Simulation summary

- low-density amorphous InGaZnO4 (4.75 g/cm³), In atom (neighbours O at 2.10, 2.10, 2.10, 2.21 and 2.35 Å; H at 2.28 Å; nearest metal Ga at 2.96 Å; 2.28 Å from the defect) at an O vacancy holding two H (charge +1; as two H on metals; the missing O was bonded to 2 In and 1 Ga; nearest metals Ga at 1.7 Å, In at 2.0 Å, In at 2.4 Å, Ga at 3.3 Å and Zn at 3.9 Å): DFT (r2SCAN) (remark: a learned potential made the glass; the structure isn't a minimum in HSE06; this method's Ga and In couplings were 30 to 70% too small in two measured radicals; the isotropic part lacks core polarization; this form is never the stable one in HSE06) ¹¹⁵In isotropic hyperfine coupling constant -171 MHz, principal ¹¹⁵In hyperfine coupling constant of least magnitude -163 MHz, principal hyperfine parameter Aii of ¹¹⁵In (second largest in magnitude) -173 MHz, ¹¹⁵In hyperfine interaction along the principal axis of strongest coupling -177 MHz